Computed values

Q: What does r²SCAN+rVV10 give for a (0 0 1)-oriented AgHg7In32Se24 surface [P1, #1]?
A: The surface energy is 0.4 J/m².

Q: What does DFT-r2SCAN give for La4Nd4O7S4 [Cm]?
A: The density is 5.92 g/cm³ and the energy above competing phases is 33 meV/atom.

Q: What does DFT-PBEsol give for Ti3Ge2 [P4/mbm, #127]?
A: The density is 6.14 g/cm³, the energy above competing phases is 43 meV/atom and the states at Fermi level is 0.85 per eV per atom.

Q: What does DFT-r2SCAN give for YPd2Zn9 [I41/amd]?
A: The net magnetic moment is 0.0 μB per atom.

Task: estimate the DFT-r2SCAN result for MnPdGe [P-62m, #189].
Answer: elongation of the equilibrium shape 1, flatness of the equilibrium shape 1.16, mean surface energy of the equilibrium shape 1.09 J/m², formation energy of a 5 nm particle -0.267 eV per atom and sphericity of the equilibrium shape 0.93

Q: What does DFT-r2SCAN give for MgMnB2O5 [P-1, #2]?
A: The net magnetic moment is 0.0 μB per atom.

Q: What does r²SCAN+U give for Cs2WF7 [Pnma, #62]?
A: The computed band gap is 2.0 eV.

Q: What does DFT-PBEsol give for Ta4N5 [I4/m]?
A: The net magnetic moment is 0.0 μB per atom.

Q: What does DFT-r2SCAN give for a (1 1 0)-oriented Ca5Ac2 surface [I4/mmm, #139]?
A: The work function is 2.7 eV.

Task: estimate the DFT-r2SCAN result for the (123) surface of BeCdSn2P4 [I-4] (remark: may be polar).
Answer: surface energy 0.9 J/m²

Q: What does DFT-r2SCAN give for the (031) surface of ZrTiMo [Imma]?
A: The work function is 3.5 eV.

Q: What does r²SCAN+rVV10 give for a (2 2 -3)-oriented Mg3Hg2Se5 surface [C2, #5]?
A: The semilocal electron affinity is 4.65 eV and the semilocal ionisation energy is 6.17 eV.

Task: estimate the r²SCAN+rVV10 result for Ca2Cu6P5 [I4/mmm, #139].
Answer: elongation of the equilibrium shape 1, flatness of the equilibrium shape 1.45, share of the equilibrium shape on its main form of face 81 %, mean surface energy of the equilibrium shape 0.884 J/m², formation energy of a 5 nm particle -0.444 eV per atom and sphericity of the equilibrium shape 0.88

Q: What does DFT-r2SCAN give for LaHf2Ir2 [I4/mmm]?
A: The shear modulus is 32 GPa and the Young's modulus is 89 GPa.

Task: estimate the DFT-r2SCAN result for AsSe2 [C2, #5].
Answer: electronic permittivity by r2SCAN 10.05

Task: estimate the DFT-r2SCAN result for interstitial Cl in Sc3GeN2 [P63/mmc] (remark: with one Ge atom pushed out of its site).
Answer: volume that one added Cl atom takes up 17.3 Å³